## Sr2CN2BrI (Cm)
DFT (r2SCAN) results
mean distance d<sub>avg</sub> of the 3 nearest atoms from the Sr site: 2.637 angstrom